Computed values

wurtzite AlN with La on 16.7% of the cation sites, (0001) film at -3% biaxial strain, one quasi-random Al40La8N48 cell, single domain
functional: DFT-LDA
remark: not checked against measurements
elastic constant C11: 301 GPa
elastic constant C12: 169 GPa
elastic constant C13: 118 GPa
elastic constant C33: 347 GPa
elastic constant C44: 64 GPa

amorphous HfO2 with 6.7 OH per nm², surface O atom (bonded to H and Hf, and to Sn of the adsorbate; donating an H bond to O; level with the adsorbate-free surface's top heavy atom) beside intact adsorbed Sn(NMe2)4, coverage 0.84 per nm²
functional: r2SCAN on r2SCAN+rVV10 geometries
remark: one small patch, and a learned potential made the glass; at best metastable, as a reacted form is lower; a bond of the surface opens
Bader charge of O (ground state): -1.33 e
Bader charge of O (with the core hole, counting its charge): -0.82 e

amorphous InGaZnO4 of low density (5.53 g/cm³), Zn atom (bonded to 4 O; 4.00 Å from the defect) at an O vacancy (charge +2; the missing O was bonded to 2 In and 1 Zn; nearest metals In at 2.2 Å, In at 2.4 Å, Zn at 2.6 Å, Zn at 3.7 Å and Zn at 3.7 Å)
functional: HSE06 on r2SCAN geometries
remark: such values missed their lab check; a learned potential made the glass
quadrupole coupling C_Q of ⁶⁷Zn: 28.3 MHz

gas-phase dissociative ionization e⁻ + SiF3(NHtBu) → SiF3 + NHtBu⁺ (rearranged) + 2 e⁻
functional: PBE0-D3(BJ)//ωB97X-D3(BJ)
remark: not checked against measurements
thermochemical threshold energy at 0 K: 9.62 eV

the aqueous cleavage of the Si-C bond of Si(OH)3-CH2SiH3 (a cluster model of SiC or SiCO) by water (helped by ethylenediamine), 3 further explicit waters, etchant at 1 mol/L, associative path
functional: ωB97M-V/SMD//B3LYP-D4
remark: this method missed its lab check; the change with temperature is unreliable
Gibbs energy barrier at 80 °C (largest rise from the reactants or any minimum reached first): 128.9 kJ/mol
log10 of the Eyring rate per bond in s⁻¹ (80 °C, 1 mol/L of etchant): -6.2

V5SiB2 in I4/mcm, r2SCAN structure
functional: LAK + Boltzmann transport with a constant relaxation time
remark: the same calculation in r2SCAN missed its lab check on Hall coefficients for a constant mean free path
ordinary weak-field Hall coefficient at 295 K (negative if electron-like) (field along a): 4.34 ×10⁻¹⁰ m³/C
ordinary weak-field Hall coefficient at 295 K (negative if electron-like) (field along c): 7.88 ×10⁻¹⁰ m³/C
ordinary weak-field Hall coefficient at 295 K (negative if electron-like) (averaged over directions): 5.52 ×10⁻¹⁰ m³/C

amorphous mixed oxide of indium, gallium and zinc in the atomic proportions 3:1:1, In atom (with a share of the trapped electrons; neighbours O at 2.12, 2.12, 2.23, 2.33 and 2.64 Å; nearest metal In at 2.78 Å; 3.52 Å from the defect) at interstitial H (charge -1; as a hydroxyl; nearest metals Zn at 2.5 Å, Ga at 2.5 Å, Zn at 2.5 Å, In at 2.6 Å and In at 2.8 Å)
functional: HSE06 ΔSCF on r2SCAN geometries
remark: not checked against measurements; a learned potential made the glass; it may ionize in a larger cell; metals trap two of the electrons, and in HSE06 such forms are almost never as stable as charge +1; includes a lasting rearrangement of the glass; without the cell's charged background, about 0.2 eV higher per unit of positive charge
core-level In 3d binding-energy shift (relative to its element's mean in the defect-free film): -0.53 eV

V_N defect in the interface region of Si$_4$O$_5$N$_2$ on Si(001), a-Si$_4$O$_5$N$_2$ side, 1.0 Å from interface 2, site with 3 Si nearest neighbors
functional: HISS
remark: one site in one model; the defect moves or rebonds away from this site; the same calculation in HSE06 missed its lab check
effective correlation energy U (charge 0): 0.99 eV

Hf(NMe2)4 adsorbed on bare GaN(10-10), molecularly adsorbed at 0.55 per nm²
functional: r2SCAN+rVV10
deformation energy of the surface: 0.84 eV
deformation energy of the adsorbate: 2.94 eV
interaction energy of the deformed adsorbate and surface: -8.54 eV
nonlocal dispersion term of the adsorption energy: -1.05 eV

the aqueous equilibrium [Co(C5H7O2)(H2O)4]⁺ ⇌ [Co(C5H7O2)(OH)(H2O)3] + H⁺, ligand, in any protonation state: acetylacetonate
functional: r2SCAN-D4/SMD//B3LYP-D4 with 12 explicit outer waters
remark: the same calculation in ωB97M-V/SMD missed its lab check; the method's mean absolute error on like measurements is 2.6 log units
pKa at 25 °C: 4.8

Mo(110) with 0.9 F per nm² on its terrace, etch step *MoF + *F → MoF2(g) (the Mo is an adatom, and takes F from the terrace), 1.12 nm² cell
functional: rev-vdW-DF2//r2SCAN+rVV10
remark: not checked against measurements
reaction energy (to the adsorbed products, before desorption): 0.38 eV
reaction energy (to the adsorbed product in its lowest form found): -0.32 eV

gas-phase reaction Hf(OtBu)4 → Hf(OtBu)3 + OtBu
functional: a collision-limit estimate on PBE0-D3(BJ)
remark: not checked against measurements
log10 of an upper bound on the high-pressure rate constant in s⁻¹ (200 °C): -33.6
log10 of an upper bound on the high-pressure rate constant in s⁻¹ (300 °C): -24.2
log10 of an upper bound on the high-pressure rate constant in s⁻¹ (400 °C): -17.6

MoSi2 in I4/mmm, C11b structure, under a constant hydrostatic pressure of 4 GPa, in shear on (110) along [1-11], other stresses relaxed, stress and strain counted from the hydrostatic state
functional: RPBE
true shear stress (at 1.4% shear strain): 2.56 GPa
true shear stress (at 3.5% shear strain): 6.35 GPa
true shear stress (at 7% shear strain): 12.3 GPa
true shear stress (at 10.5% shear strain): 17.7 GPa
true shear stress (at 14% shear strain): 22.1 GPa
true shear stress (at 17.5% shear strain): 25.5 GPa

electron-induced dipolar dissociation of gaseous AlHI into H⁻ and AlI⁺
functional: PBE0-D3(BJ)//ωB97X-D3(BJ)
remark: not checked against measurements
thermochemical threshold energy at 0 K: 9.65 eV

CpH adsorbed on Al-terminated γ-TiAl(110)
functional: RPBE//rev-vdW-DF2
remark: the same calculation in rev-vdW-DF2 missed its lab check
adsorption energy (negative if bound): 0.16 eV
formation energy (against CH4(g) and H2(g)): 6.66 eV

isolated slab with 8 metal-atom layers built from bulk antipolar Pbca Hf$_{0.5}$Zr$_{0.5}$O$_2$ in the (100) orientation, indices defined for lattice constants 10.0, 5.2, 5.1 Å, hafnium and zirconium occupying alternate planes, nothing adsorbed
functional: r2SCAN+rVV10
remark: not checked against measurements
spacing between cation layers 1 and 2 (counted from the surface, mean of both faces): 2.264 Å
spacing between cation layers 2 and 3 (counted from the surface, mean of both faces): 2.703 Å
spacing between cation layers 3 and 4 (counted from the surface, mean of both faces): 2.311 Å
spacing between cation layers 4 and 5 (counted from the surface, mean of both faces): 2.700 Å